DFT results

Within r²SCAN, bismuth fluoride (BiF3) (Cmcm) is found to have a ρ of 8.01 g cm⁻³, an energy above the lowest-energy combination of other phases of 22 meV/atom and an atomization energy per atom of 3.82 eV atom⁻¹. Experiment gives BiF3 (cubic, Fm-3m) a density of 8.3 g/cm³ (298 K). Experiment gives BiF3 (phase not stated) a cohesive energy of 3.47 eV per atom (heats of formation).
ordered TlBr0.25Cl0.75 (Pmmm) was studied in r2SCAN+rVV10, where its E_form equals -1.15 eV atom⁻¹.
Within r2SCAN+U, potassium cobalt fluoride (KCo2F6) (F-43m) is found to have a calculated minimum direct band gap of 1.84 eV.
Within r²SCAN, lithium niobium nitride (LiNbN2) (P21/m) is found to have an E_form of -1.11 eV atom⁻¹.